CuAm₃GeS₇ (P6₃)
functional: r2SCAN
energy of formation: -1.44 eV/atom

LiSn3I8 (R-3m)
functional: r2SCAN+rVV10
reflectance (450 nm): 25 %
reflectance (550 nm): 23 %
reflectance (633 nm): 20 %
reflectance (650 nm): 20 %

MgPd₂Au₈ (Immm)
functional: r2SCAN
quadrupole coupling size (Pd): 16.4 MHz
highest NQR line (Pd): 4.92 MHz

La₂Ir₄AuAs₃ (P-4m2)
functional: r2SCAN
states at the Fermi level per eV per atom of its element (La 5d): 0.29
states at the Fermi level per eV per atom of its element (La 4f): 0.067
states at the Fermi level per eV per atom of its element (Ir 5d): 0.32
states at the Fermi level per eV per atom of its element (Au 5d): 0.11
states at the Fermi level per eV per atom of its element (As 4s): 0.019
states at the Fermi level per eV per atom of its element (As 4p): 0.18

Mg₂CoWO₆ (P2₁/c)
functional: r2SCAN+U
bulk modulus: 157 GPa

Y₃AsSe₂ (P-3m1)
functional: r2SCAN
theoretical band gap: 0.00 eV

Ti₆WSn (Amm2)
functional: r2SCAN
net moment: 0.00 μB/atom

Fr₂PoBr₆ (Fm-3m)
functional: r2SCAN+rVV10
field gradient Vzz (Fr): 0.00 ×10²¹ V/m²
field gradient Vzz (Po): 0.00 ×10²¹ V/m²
field gradient Vzz (Br): 33.0 ×10²¹ V/m²
field gradient's asymmetry (Br): 0.00
quadrupole coupling size (Br): 246 MHz
highest NQR line (Br): 123 MHz

ScIr3B4 (P63/m)
functional: r2SCAN
mean Bader charge (Sc): 1.70 e
mean Bader charge (Ir): -0.63 e
mean Bader charge (B): 0.05 e

La2RuIr3Si4 (P-4m2)
functional: r2SCAN
absorption of a small sphere in water (400 to 700 nm): 15 μm²/μm³
absorption of a small sphere in water (700 to 1350 nm): 7.3 μm²/μm³

Na₂RuTeO₆ (R3)
functional: r2SCAN
nearest neighbours (Te–O): 1.94 Å
nearest neighbours (Ru–O): 2.00 Å
nearest neighbours (Na–O): 2.29 Å

La₃YP₄ (Cmmm)
functional: r2SCAN+rVV10
states at the Fermi level per eV per atom of its element (La 5d): 0.018
states at the Fermi level per eV per atom of its element (La 4f): 0.010
states at the Fermi level per eV per atom of its element (Y 4d): 0.015
states at the Fermi level per eV per atom of its element (P 3p): 0.041

Na3Ni2SnO6 (P-1)
functional: r2SCAN+U shifted to the HSE06 gap
theoretical onset above band gap: 0.06 eV
onset of direct absorption at 10 per μm: 2.16 eV
direct absorption at 589 nm: 0.00 per μm
efficiency of an ideal solar cell 0.5 μm thick by direct absorption: 18.5 %

Ti₄O₃N (Pm-3m)
functional: r2SCAN
magnetisation: 0.038 T
spin polarisation at Fermi level: -1 %

LiHf(CO₃)(PO₄) (Pmn2₁)
functional: r2SCAN
field gradient Vzz (Li): 0.34 ×10²¹ V/m²
field gradient's asymmetry (Li): 0.09
quadrupole coupling size (Li): 0.333 MHz
highest NQR line (Li): 0.167 MHz
field gradient Vzz (Hf): -8.23 ×10²¹ V/m²
field gradient's asymmetry (Hf): 0.17

BiCu₃Ni₄O₁₂ (Im-3)
functional: r2SCAN+U
field gradient's asymmetry (Ni): 0.00
quadrupole coupling size (Ni): 5.41 MHz
highest NQR line (Ni): 2.70 MHz
field gradient Vzz (O): -13.1 ×10²¹ V/m²
field gradient's asymmetry (O): 0.09
quadrupole coupling size (O): 8.11 MHz

Ni₄GeP (Pnma)
functional: r2SCAN
nearest neighbours (Ni–P): 2.22 Å
nearest neighbours (Ni–Ge): 2.28 Å

Ca₄GaSn₃ (Pmm2)
functional: r2SCAN
volume: 29.4 Å³/atom

Ni3Pt3Al2 (Pmmm)
functional: r2SCAN
bulk modulus: 220 GPa

SrCoGe₃ (I4mm)
functional: r2SCAN
elastic constant (C11): 144 GPa
elastic constant (C12): 54.9 GPa
elastic constant (C13): 57.4 GPa
elastic constant (C33): 160 GPa
elastic constant (C44): 40.4 GPa
elastic constant (C66): 52.9 GPa

Sr3CrV2O9 (P-3m1)
functional: r2SCAN
Curie temperature: 196 K
mean field temperature: 259 K
Curie Weiss temperature: -64 K
magnon bandwidth: 498 meV

pyrite-type rhodium ditelluride
functional: r2SCAN
reflectance (450 nm): 50 %
reflectance (550 nm): 48 %
reflectance (633 nm): 47 %
reflectance (650 nm): 46 %

IrCu₅ (C2/m)
functional: r2SCAN
states at the Fermi level per eV per atom of its element (Ir 5d): 1.42
states at the Fermi level per eV per atom of its element (Cu 3d): 0.16

SrCa2Zn (P4mm)
functional: r2SCAN
energy of formation: -0.10 eV/atom

NbPt₇ (C2/m)
functional: r2SCAN
interband ε2 (0.5 eV): 127
interband ε2 (0.75 eV): 95
interband ε2 (1 eV): 70
interband ε2 (1.25 eV): 59
interband ε2 (1.5 eV): 51
interband ε2 (2 eV): 37

RbIn2AcBr6 (R3)
functional: r2SCAN+rVV10
mean electron mass: 1.20 m_e

BaPaTaO₆ (P-31c)
functional: r2SCAN shifted to the HSE06 gap
refractive index at long wavelengths: 1.90
electronic permittivity: 3.60
refractive index at 589 nm: 1.93
birefringence at long wavelengths: 0.132
birefringence at 589 nm: 0.143
Abbe number: 39

Sr₂MgAg (P4/mmm)
functional: r2SCAN
theoretical band gap: 0.00 eV

La₂Ir₄GaSb₃ (P-4m2)
functional: r2SCAN
energy of formation: -0.78 eV/atom

ScZrMn₁₇ (P1)
functional: r2SCAN
states at the Fermi level: 0.59 per eV per atom

Mg₄SnSi (P4/mmm)
functional: r2SCAN shifted to the HSE06 gap+SOC
refractive index at 589 nm (across c): 5.14
refractive index at 589 nm (along c): 5.29

Ca₂In (P6₃/mmc)
functional: r2SCAN
states at the Fermi level: 1.16 per eV per atom